DFT results

We ran GGA-PBEsol on Ge5SnN8 (Pm, #6) (remark: doubtful) and found that its harmonic average of the effective mass of holes over crystal directions is 4.306 m0. We ran r²SCAN on a sheet of Mo2SSe3 (-1.6% biaxial strain in its plane) and found that its harmonic average of the effective mass of holes over crystal directions is 0.634 m0, its E(ε) − E(0) is 8.228 meV/atom and its mean normal membrane stress (tension positive) is -2.597 N/m. When SnGe3Te4 (Cm) (+2.4% biaxial strain in the (001) plane) is calculated with SCAN, the harmonic average of the effective mass of holes over crystal directions is 0.117 m0, the E(ε) − E(0) is 5.669 meV/atom and the avg. in-plane stress (+ = tension) is 1.327 GPa. We ran GGA-PBE on Ga3ScO6 (R3, #146) and found that its harmonic average of the effective mass of holes over crystal directions is 1.978 m0. We ran GGA-PBE on KBiTi2O6 (Fm-3m, #225) (under 6 GPa) (remark: doubtful) and found that its harmonic average of the effective mass of holes over crystal directions is 1.425 m0. We ran GGA-PBE on Na6AsPO8 (P23, #195) (under 2.5 GPa) (remark: doubtful) and found that its harmonic average of the effective mass of holes over crystal directions is 4.256 m0. When Cd2SnZnO4 (Amm2, #38) is calculated with PBE+D3(BJ) (remark: doubtful: the gap is so narrow that the bands may be inverted), the harmonic average of the effective mass of holes over crystal directions is 0.554 m0. When CdZnS2 (P3m1, #156) is calculated with r²SCAN, the harmonic average of the effective mass of holes over crystal directions is 0.586 m0. When YGaInN3 (P3m1, #156) is calculated with GGA-PBE (remark: doubtful), the harmonic average of the effective mass of holes over crystal directions is 0.663 m0. When MgCdZnO3 (P21, #4) ((001) plane strained biaxially by +3%, remaining dimensions unchanged) is calculated with r²SCAN, the harmonic average of the effective mass of holes over crystal directions is 0.831 m0, the E(ε) − E(0) is 20.42 meV/atom and the avg. in-plane stress (+ = tension) is 7.970 GPa. We ran LDA on Mo2S3Se (C2/m, #12) ((100) plane strained biaxially by +1.6%, remaining dimensions unchanged) and found that its harmonic average of the effective mass of holes over crystal directions is 0.706 m0. When PbCaHf2O6 (I-42m, #121) is calculated with GGA-PBE, the harmonic average of the effective mass of holes over crystal directions is 1.428 m0. We ran GGA-PBE on CdMgSSe (P3m1, #156) and found that its harmonic average of the effective mass of holes over crystal directions is 0.406 m0. When LiAgAu2Br8 (P-1) is calculated with r²SCAN, the harmonic average of the effective mass of holes over crystal directions is 1.752 m0. We ran GGA-PBE on PbBi2TiO6 (R32, #155) (under 6 GPa) and found that its harmonic average of the effective mass of holes over crystal directions is 0.668 m0. When Na3RbF4 (Pm-3m, #221) is calculated with PBE+D3 (remark: doubtful), the harmonic average of the effective mass of holes over crystal directions is 1.638 m0. We ran GGA-PBE on MgZn6O7 (Cm) (+1.5% biaxial strain in the (001) plane, other dimensions held) and found that its harmonic average of the effective mass of holes over crystal directions is 0.494 m0, its E(ε) − E(0) is 4.415 meV/atom and its avg. in-plane stress (+ = tension) is 3.983 GPa. When Ga3PAs2 (Pmm2, #25) (biaxial ε_∥ = +2%, (100) plane) is calculated with GGA-PBEsol, the harmonic average of the effective mass of holes over crystal directions is 0.089 m0, the E(ε) − E(0) is 7.765 meV/atom and the avg. in-plane stress (+ = tension) is 3.012 GPa. We ran r²SCAN on MgVAsO6 (Cm, #8) (under 1.5 GPa) (remark: doubtful) and found that its harmonic average of the effective mass of holes over crystal directions is 2.164 m0. We ran GGA-PBE on Li6Hf2O7 (C2/c) (-1.5% biaxial strain in the (001) plane) and found that its harmonic average of the effective mass of holes over crystal directions is 1.211 m0, its E(ε) − E(0) is 4.394 meV/atom and its avg. in-plane stress (+ = tension) is -4.218 GPa. We ran GGA-PBEsol on Mg2GeSnO6 (R3, #146) and found that its harmonic average of the effective mass of holes over crystal directions is 1.881 m0. We ran GGA-PBE on Gd2O2Se (P-3m1) (-1.2% uniaxial strain along [0001]) and found that its harmonic average of the effective mass of holes over crystal directions is 0.665 m0, its highest spin magnetic moment among all atomic sites is 6.770 Bohr magnetons, its E(ε) − E(0) is 1.238 meV/atom and its σ_uniaxial (tensile > 0) is -1.694 GPa. We ran r2SCAN+D3(BJ) on β-gallium selenide and found that its harmonic average of the effective mass of holes over crystal directions is 0.278 m0. As measured, GaSe (P63/mmc) has a hole mass of 0.2 m_e (hexagonal, along c). When HfCl4 (P2/c) is calculated with LDA (remark: doubtful), the harmonic average of the effective mass of holes over crystal directions is 1.259 m0. When In2SeS (R3m) is calculated with LDA (remark: doubtful: the gap is so narrow that the bands may be inverted), the harmonic average of the effective mass of holes over crystal directions is 0.096 m0. We ran GGA-PBE on Ba2SrZr3O9 (P4/mmm, #123) (remark: doubtful) and found that its harmonic average of the effective mass of holes over crystal directions is 1.280 m0. We ran r2SCAN+D4 on cesium calcium hydride (Pm-3m, #221) (biaxial ε_∥ = +2%, (111) plane) and found that its harmonic average of the effective mass of holes over crystal directions is 0.965 m0, its E(ε) − E(0) is 2.807 meV/atom and its avg. in-plane stress (+ = tension) is 1.133 GPa. We ran GGA-PBE on tin carbide (P63mc, #186) (uniaxial strain ∥ [1-100]: +3%) and found that its harmonic average of the effective mass of holes over crystal directions is 0.146 m0, its E(ε) − E(0) is 9.939 meV/atom and its σ_uniaxial (tensile > 0) is 6.507 GPa. We ran MS2 on CdZnTe2 (P-4m2, #115) (uniaxial [001] strain of +1.6%, laterally clamped) and found that its harmonic average of the effective mass of holes over crystal directions is 0.198 m0, its E(ε) − E(0) is 1.350 meV/atom and its σ_uniaxial (tensile > 0) is 0.977 GPa. We ran r2SCAN+D3(BJ) on CsRbGe2Br6 (Pm, #6) and found that its harmonic average of the effective mass of holes over crystal directions is 2.985 m0. When alpha-quartz SiO2 (P3121) is calculated with PBE+D3(BJ) (remark: doubtful), the harmonic average of the effective mass of holes over crystal directions is 3.125 m0. When Pb3HgS2Se2 (Cm, #8) is calculated with LDA, the harmonic average of the effective mass of holes over crystal directions is 0.465 m0.